Simulation summary

atomic N adsorbate on the Rh(100) slab, 1.7 N/nm², most stable site
functional: rev-vdW-DF2
lowest of the three vibrational frequencies of N (host atoms fixed): 344 cm-1
N local vibrational mode (LVM) frequency, middle of three, host frozen: 349 cm-1
N vib. freq. (fixed host, max. of 3 modes): 358 cm-1